| Crystal | Space group | System | Theory | Remark | Result |
|---|---|---|---|---|---|
| Cd5ZnSSe5 | R3 | -0.5% biaxial strain in the (0001) plane | HSE12s | - | lowest optical phonon at the zone centre (negative if imaginary) 40.24 cm⁻¹ |
| CsAlSeS | Ama2 | -0.5% uniaxial strain along [001] | DFT (PBEsol) | - | lowest optical phonon at the zone centre (negative if imaginary) 28.33 cm⁻¹; mean electronic relative permittivity 3.547; long-wavelength refractive index (mean over directions) 1.883 |
| Ba2Pd | I4/mmm | - | DFT (r2SCAN) | - | lowest optical phonon at the zone centre (negative if imaginary) 28.26 cm⁻¹ |
| PtNiCu2Al4 | Pmmm | - | DFT (PBEsol) | - | lowest optical phonon at the zone centre (negative if imaginary) 71.40 cm⁻¹; electron-phonon coupling constant λ 0.340; electrons' mean free path at 300 K 16.01 nm |
| Hf3TiIn | Imm2 | - | hybrid DFT (HSE06) | - | lowest optical phonon at the zone centre (negative if imaginary) 37.00 cm⁻¹ |
| TaCo2In | Fm-3m | - | HSE12s | doubtful | lowest optical phonon at the zone centre (negative if imaginary) 151.8 cm⁻¹ |
| tellurium dioxide | C2 | at 6 GPa | DFT (r2SCAN) | - | lowest optical phonon at the zone centre (negative if imaginary) 125.8 cm⁻¹ |
| WAlO4 | Cmmm | -2% biaxial strain in the (001) plane | PET-OMAD-S (machine-learned potential) | - | lowest optical phonon at the zone centre (negative if imaginary) 155.0 cm⁻¹ |
| Cd2Zn3Se3Te2 | R3m | +0.5% biaxial strain in the (11-20) plane | PET-OMat-S (machine-learned potential) | - | lowest optical phonon at the zone centre (negative if imaginary) 12.55 cm⁻¹ |
| ZrTi2Se6 | P-3m1 | -3.6% uniaxial strain along [1-100] | r2SCAN+D3(BJ) | - | lowest optical phonon at the zone centre (negative if imaginary) 23.56 cm⁻¹ |
| Pt4NbV3 | I4/mmm | on the lattice of Co4NbV3 | DFT (r2SCAN) | - | lowest optical phonon at the zone centre (negative if imaginary) 123.6 cm⁻¹ |
| MgYIr2In2 | P-3m1 | - | DFT (PBEsol) | - | lowest optical phonon at the zone centre (negative if imaginary) 49.65 cm⁻¹ |